DFT results

crystal; space group; functional; remark; total magnetic moment per atom [μ_B/atom]
KHf₈B₁₈; P6/mmm; r²SCAN; -; 0.0
LaHfTaO₆; Pna2₁; r²SCAN; -; 0.0
Y₁₂O₁₂(CN₂)₄TeSe; P-3m1; r²SCAN; -; 0.0
Tc₈NiPd; Amm2; r²SCAN; -; 0.0
Zr₅In₁₂Sn₃; I4/m; DFT-LDA; -; 0.0
LuCoGeO₅; Pbam; r²SCAN; -; 0.0
Ba₃Ti₃O₆(BO₃)₂; P31m; r²SCAN; -; 0.0
Si₂₀S₃₉; P1; r2SCAN+rVV10; -; 0.0
Zn3Ga4Ge3N10; P1; HSE; -; 0.0
AuRh₁₅(BO₃)₁₆; P-1; B3LYP; -; 0.0
Sr₉C₂₈O₆; P-3; r2SCAN+rVV10; -; 0.0
Hf₈ON₂; C2/m; r²SCAN; -; 0.0
Y5Ni2IF; I4/mcm; r²SCAN; the magnetic order is undecided; 0.1
WMnIr₆; P-6m2; r²SCAN; -; 0.0
Sr3SnSe3S; R3m; r2SCAN+rVV10; -; 0.0
CdZn(NH₂)F₃; Cmc2₁; HSE; -; 0.0
Nb₃Mo₁₈Tc₄S₄₇; Cm; r2SCAN+rVV10; the magnetic order is undecided; 0.0
LiTl₃Ag₂Mg₂Hg₂S₁₀; C222; r²SCAN; -; 0.0
Ba₁₂V₄O₁₉; C2/m; r²SCAN; the magnetic order is undecided; 0.1
ScSe; R3m; r²SCAN; -; 0.0
Rb3Sc8S12; P2/m; r²SCAN; -; 0.0
FeOsAl₄; I4₁/amd; r²SCAN; -; 0.0
Y₆Ti₂₁C₂₆; Fm-3m; r²SCAN; the magnetic order is undecided; 0.0
Li₂Ca₆Mg₃ZrS₁₂; C2; r2SCAN+rVV10; -; 0.0